Computed values

1. interstitial F in amorphous InGaZnO4 (cooled at 270 K/ps), at a site where it rests at charge -1 as a fluoride ion, with F bonded to Zn at 2.04 Å, In at 2.15 Å, Fermi level at the conduction band minimum, against ½F2: r2SCAN (remark: a learned potential made the glass; not checked against measurements; one site in one model) formation energy (charge -1) -3.58 eV
2. one added water molecule (whole or as two hydroxyls) in amorphous In-Zn oxide (In:Zn = 2:1), at a site beside a void where it rests at charge 0 as two hydroxyls, with O bonded to In at 2.20 Å, In at 2.31 Å, In at 2.40 Å, and O bonded to Zn at 2.02 Å, In at 2.26 Å, Fermi level at the conduction band minimum, against water vapour: DD-PBE0 (remark: a learned potential made the glass; not checked against measurements, and a related check on crystals missed; without dispersion; one site in one model) formation energy (charge 0) -1.24 eV